Simulation summary

Task: estimate the PBE+D3(BJ) result for a 2D form of 1T-titanium(IV) telluride (#164) (1L).
Answer: ⟨dNN⟩ 2.760 angstrom, thickness between the outermost atoms 3.530 angstrom and a 3.675 angstrom

Q: What does PBE give for a neutral bromine vacancy defect (VBr) in monoclinic K5Cl3Br2 (#12) (30-atom supercell)?
A: The net μ_spin per cell is 1.001 Bohr magnetons and the highest spin magnetic moment among all atomic sites is 0.010 Bohr magnetons.

Q: What does PBE give for the (110) surface of LiPS3 (C2/m) (11.3 Å film)?
A: The electron affinity χ is 4.36 eV.

Experiment gives CdTe (F-43m) a formation enthalpy of -24.3 kcal/mol (298 K).
Task: estimate the PBEsol result for wurtzite cadmium(II) telluride.
Answer: formation energy -0.38 eV/atom

Q: What does RPBE give for the (001) facet of rock salt scandium monoantimonide (#225) (14.7 Å thin film)?
A: The density of states within about 0.2 eV of the Fermi energy is 0.173 states/eV per atom.

Task: estimate the vdW-DF-cx result for niobium at the titanium position (NbTi) (site 1 of 2) in orthorhombic HfZrTi2Se8 (#25) (1 out of 4) (remark: doubtful).
Answer: net μ_spin per cell 0.056 Bohr magnetons and highest spin magnetic moment among all atomic sites 0.040 Bohr magnetons

Q: What does PBE+D3(BJ) give for monoclinic NbSSe (#6)?
A: The average volume per atom is 19.8 Å^3/atom.

Q: What does RPBE give for rhombohedral Ge3Si3N8 (#146)?
A: The calculated widest DOS gap near the Fermi level EF is 2.944 eV and the calculated energy of the lowest unoccupied state relative to the highest occupied state is 2.944 eV.

Task: estimate the HSE06 result for arsenic at the phosphorus position (AsP) (3-fold site) in monoclinic Au2P3 (#12) (with 5.56% arsenic).
Answer: calculated energy of the lowest unoccupied state relative to the highest occupied state 0.104 eV

Task: estimate the revPBE result for copper at the germanium position (CuGe) in a sheet of germanium(II) selenide (GeSe) (1 out of 16) (remark: doubtful: it includes the strain energy of another functional's geometry).
Answer: substitution energy E_sub 0.93 eV

Q: What does PBEsol give for the (001) surface of HfZrO4 (P21) (10.5 Å film)?
A: The surface energy is 2.61 J m⁻².

Task: estimate the MACE-MPA-0 (machine-learned potential) result for cubic Si7C (#215).
Answer: formation energy 0.17 eV/atom